First-principles data

We ran DD-r²SCANH with spin-orbit coupling on Ca2RhH7 in R-3m and found that its excess of the least direct gap over the band gap by DD-r2SCANH is 0.00 eV.
When orthorhombic HgMoO4 (mercuric molybdate) in Pmn21, #31 is calculated with DD-r²SCANH with spin-orbit coupling, the excess of the least direct gap over the band gap by DD-r2SCANH is 0.56 eV.
When triclinic SrPb(TeO3)2 in P1, #1 is calculated with DD-r²SCANH with spin-orbit coupling, the excess of the least direct gap over the band gap by DD-r2SCANH is 0.28 eV.
We ran DD-r²SCANH with spin-orbit coupling on CuAu-ordered copper thiogallate in P-4m2, #115 and found that its excess of the least direct gap over the band gap by DD-r2SCANH is 0.00 eV.
We ran DD-r²SCANH with spin-orbit coupling on BaCd2P2 in P-3m1 and found that its excess of the least direct gap over the band gap by DD-r2SCANH is 0.08 eV.
We ran DD-r²SCANH with spin-orbit coupling on hexagonal Ba2CaCl6 in P-62m, #189 and found that its excess of the least direct gap over the band gap by DD-r2SCANH is 0.00 eV.
When monoclinic GaAlTe3 in Cc, #9 is calculated with DD-r²SCANH with spin-orbit coupling, the excess of the least direct gap over the band gap by DD-r2SCANH is 0.24 eV.
We ran DD-r²SCANH with spin-orbit coupling on cubic Tl4Al3Ge3O12Cl in P-43n, #218 and found that its excess of the least direct gap over the band gap by DD-r2SCANH is 0.00 eV.
We ran DD-r²SCANH on orthorhombic K4S3Cl2 in Pmn21, #31 and found that its excess of the least direct gap over the band gap by DD-r2SCANH is 0.04 eV.
When tetragonal Ba3Zr2S7 in I4/mmm, #139 is calculated with DD-r²SCANH with spin-orbit coupling, the excess of the least direct gap over the band gap by DD-r2SCANH is 0.28 eV.
We ran DD-r²SCANH with spin-orbit coupling on orthorhombic TlF in Pbcm and found that its excess of the least direct gap over the band gap by DD-r2SCANH is 0.29 eV.
When cubic Cs3Sb in Fm-3m is calculated with DD-r²SCANH with spin-orbit coupling, the excess of the least direct gap over the band gap by DD-r2SCANH is 0.14 eV.
We ran DD-r²SCANH with spin-orbit coupling on trigonal SrMg2Sb2 in P-3m1, #164 and found that its excess of the least direct gap over the band gap by DD-r2SCANH is 0.80 eV.
When Cs2HgS2 in Pbam is calculated with DD-r²SCANH with spin-orbit coupling, the excess of the least direct gap over the band gap by DD-r2SCANH is 0.07 eV.
We ran DD-r²SCANH with spin-orbit coupling on triclinic NaTlB2S6 in P1, #1 and found that its excess of the least direct gap over the band gap by DD-r2SCANH is 0.44 eV.
We ran DD-r²SCANH with spin-orbit coupling on triclinic Ba2SrNbO5(OH) in P1, #1 and found that its excess of the least direct gap over the band gap by DD-r2SCANH is 0.00 eV.
We ran DD-r²SCANH with spin-orbit coupling on cubic Ba2InTaO6 (barium indium tantalate) in Fm-3m, #225 and found that its excess of the least direct gap over the band gap by DD-r2SCANH is 0.00 eV.
We ran DD-r²SCANH with spin-orbit coupling on monoclinic TlAg3S2 in C2/m, #12 and found that its excess of the least direct gap over the band gap by DD-r2SCANH is 0.01 eV.
When hexagonal LiZnAs (lithium zinc arsenide) in P63mc, #186 is calculated with DD-r²SCANH with spin-orbit coupling, the excess of the least direct gap over the band gap by DD-r2SCANH is 0.02 eV.
When BaHf(BO3)2 in R-3 is calculated with DD-r²SCANH with spin-orbit coupling, the excess of the least direct gap over the band gap by DD-r2SCANH is 0.00 eV.
We ran DD-r²SCANH with spin-orbit coupling on alpha-LaS2 in P21/c and found that its excess of the least direct gap over the band gap by DD-r2SCANH is 0.54 eV.
We ran DD-r²SCANH with spin-orbit coupling on hexagonal YZn3P3 in P63/mmc, #194 and found that its excess of the least direct gap over the band gap by DD-r2SCANH is 1.12 eV.
We ran DD-r²SCANH with spin-orbit coupling on Mo2B2TeSe5 in P3m1 and found that its excess of the least direct gap over the band gap by DD-r2SCANH is 0.63 eV.
We ran DD-r²SCANH with spin-orbit coupling on tetragonal Ba2SeO5 in I4mm, #107 and found that its excess of the least direct gap over the band gap by DD-r2SCANH is 0.00 eV.